DFT results

Crystal & Space group & Method & Result \\
\hline
MoBr2Cl2 & C2/m & r²SCAN+U+rVV10 & ⟨μ$_{spin}$(Mo)⟩ including induced moments 2 μB \\
NiRh2Pd & P4/mmm & r²SCAN & ⟨μ$_{spin}$(Ni)⟩ including induced moments 1.03 μB; ⟨μ$_{spin}$(Rh)⟩ including induced moments 0.99 μB; ⟨μ$_{spin}$(Pd)⟩ including induced moments 0.39 μB \\
CsLiMnSe2 & I-4m2 & r²SCAN & ⟨μ$_{spin}$(Mn)⟩ including induced moments 4.85 μB \\
Fr$_2$TcBr$_6$ & Fm$\bar{3}$m & r²SCAN+rVV10 & ⟨μ$_{spin}$(Tc)⟩ including induced moments 3 μB \\
Mg2TiTa2O8 & C2/c & r²SCAN+U & ⟨μ$_{spin}$(Ti)⟩ including induced moments 2 μB \\
cubic YMn₃Al₄O₁₂ & Im-3, cubic & r²SCAN+U & ⟨μ$_{spin}$(Mn)⟩ including induced moments 4 μB \\
EuRu$_2$Si$_2$ & I4/mmm & r²SCAN+U & ⟨μ$_{spin}$(Eu)⟩ including induced moments 7.14 μB \\
Cr2MnFeAl2 & P4mm & r²SCAN & ⟨μ$_{spin}$(Mn)⟩ including induced moments 3.53 μB; ⟨μ$_{spin}$(Fe)⟩ including induced moments 1.97 μB \\